DFT results

bare TiN(100), reaction [C2H5O]* + Mo(cht)(CO)3 → [C2H5O]Mo(cht)(CO)2* + CO (Mo(cht)(CO)3 = tricarbonyl(cycloheptatriene)molybdenum) at a full inhibitor layer of ethanol (bound by EtOH → C2H5O* + ½ H2; 6.7 per nm²), 1.78 nm² cell, gas at 10 Pa | transition-state theory on r²SCAN+rVV10 (remark: not checked against measurements; from a constrained structure, not a true saddle; its electronic state is in doubt; with estimated vibrations) | base-10 logarithm of the Arrhenius A factor for reaction from the adsorbed precursor state in s⁻¹ at 250 °C 10.8 | log10 of the rate constant from the adsorbed state in s⁻¹ at 250 °C -33.2
amorphous HfO2 with 6.7 OH per nm², reaction Ge2H6 → GeH2(GeH3)* + H*, 1.19 nm² cell, gas at 10 Pa | transition-state theory on r²SCAN+rVV10 (remark: this method missed its lab check on sticking probabilities; one patch of a glass that a learned potential made; other bonds change too; with estimated vibrations) | base-10 logarithm of the Arrhenius A factor for reaction from the adsorbed precursor state in s⁻¹ at 250 °C 11.6 | log10 of the rate constant from the adsorbed state in s⁻¹ at 250 °C -1.8
W(110) (clean surface), reaction [C4H9S]* + AlMe3 → Me* + [C4H9S]AlMe2* (AlMe3 = trimethylaluminium) at a full inhibitor layer of butanethiol (bound by BuSH → C4H9S* + ½ H2; 6.1 per nm²), less one molecule per cell,, 10 Pa gas pressure, 1.48 nm² cell | transition-state theory on r²SCAN+rVV10 (remark: not checked against measurements; from a constrained structure, not a true saddle; the reference layer relaxed to a lower form; the true top may be higher; with estimated vibrations) | base-10 logarithm of the Arrhenius A factor for reaction from the adsorbed precursor state in s⁻¹ at 250 °C 9.7
Ru(0001) (clean surface), reaction HfCp(NMe2)3 → Hf(C5H5)(NMe2)2* + NMe2* (HfCp(NMe2)3 = (cyclopentadienyl)tris(dimethylamido)hafnium) at a full inhibitor layer of octylphosphonic acid (bound by OctPO3H2 → PC8H18O3* + ½ H2; 5.7 per nm²), 10 Pa gas pressure, 1.57 nm² cell | transition-state theory on r²SCAN+rVV10 (remark: not checked against measurements; a surface atom is drawn up, over an unknown barrier; from a constrained structure, not a true saddle; with estimated vibrations) | base-10 logarithm of the Arrhenius A factor for reaction from the adsorbed precursor state in s⁻¹ at 250 °C 8.4 | log10 of the rate constant from the adsorbed state in s⁻¹ at 250 °C -91.5